Computed values

When tetragonal AuPd2Zn in I4/mmm is calculated with PET-OMAD-S (machine-learned potential), the lowest q = 0 optical phonon frequency ν_opt (minus sign if imaginary) is 136.4 cm-1.
We ran Stillinger-Weber (force field) on orthorhombic ordered Hg0.5Zn0.5S in Pna2_1 ((001) in-plane biaxial strain of +2%, no out-of-plane cell relaxation) and found that its lowest q = 0 optical phonon frequency ν_opt (minus sign if imaginary) is 57.43 cm-1.
When hexagonal Zr3Ag3Cu2 in P-62m is calculated with DFT (r2SCAN), the lowest q = 0 optical phonon frequency ν_opt (minus sign if imaginary) is 87.44 cm-1.
When LuPd in Cmcm is calculated with DFT (r2SCAN), the lowest q = 0 optical phonon frequency ν_opt (minus sign if imaginary) is 84.46 cm-1.